Computed values

formula	space group	theory	result
MnOF	Imma	r²SCAN+U	phonon cutoff frequency 789 cm^-1; maximum longitudinal phonon frequency at the Gamma point 789 cm^-1; mean vibrational frequency 339 cm^-1; θD (from mean phonon frequency) 651 K; largest phonon band gap 21 cm^-1; energy of zero-point lattice vibrations 63.1 meV per atom
Li4TaNb3O12	R3	r2SCAN meta-GGA	phonon cutoff frequency 898 cm^-1; mean vibrational frequency 374 cm^-1; θD (from mean phonon frequency) 718 K; largest phonon band gap 162 cm^-1; energy of zero-point lattice vibrations 69.6 meV per atom; constant-volume specific heat (Cv, 298 K) 0.554 J g⁻¹ K⁻¹
La6MnGe2S14	P3	r2SCAN meta-GGA	phonon cutoff frequency 434 cm^-1; maximum longitudinal phonon frequency at the Gamma point 434 cm^-1; mean vibrational frequency 191 cm^-1; θD (from mean phonon frequency) 366 K; largest phonon band gap 58 cm^-1; energy of zero-point lattice vibrations 35.5 meV per atom
CaInMoF₆	P3̄1c	r²SCAN+U	phonon cutoff frequency 503 cm^-1; maximum longitudinal phonon frequency at the Gamma point 503 cm^-1